Calculated properties

| Compound | Space group | Theory | Bulk modulus B [GPa] |
|---|---|---|---|
| cubic SnTaO₃ | No. 227 | r2SCAN | 152 |
| monoclinic Ba₈Bi₃SbSe₂ | No. 5 | r2SCAN | 26 |
| MnCu4Sn | F-43m | r2SCAN | 126 |
| rhombohedral BaSn₂P₂ | No. 166 | r²SCAN+rVV10 | 48 |
| KSc2Hf3B8O2 | P-3m1 | r2SCAN | 186 |
| MgCd2Se3 | Imm2 | r²SCAN+rVV10 | 53 |
| BaZnS2 | C2/c | r²SCAN+rVV10 | 47 |
| orthorhombic RuRh | No. 51 | r2SCAN | 313 |